| Crystal | Symmetry | Functional | Result |
|---|---|---|---|
| Mg6NiCoO8 | P4/mmm | HSE06 | largest magnitude of the magnetisation integrated over one Co-centred atomic sphere 2.60 μB; largest magnitude of the magnetisation integrated over one Ni-centred atomic sphere 1.68 μB |
| PuCrSr₂O₆ | P1̄ | HSE06 | largest magnitude of the magnetisation integrated over one Pu-centred atomic sphere 2.85 μB; largest magnitude of the magnetisation integrated over one Cr-centred atomic sphere 2.43 μB |
| orthoferrite ytterbium ferrite | Pnma | HSE06 | largest magnitude of the magnetisation integrated over one Fe-centred atomic sphere 3.98 μB; largest magnitude of the magnetisation integrated over one Yb-centred atomic sphere 0.99 μB |
| MnNa₂I₂Br₂ | Cmmm | HSE06 | largest magnitude of the magnetisation integrated over one Mn-centred atomic sphere 4.59 μB |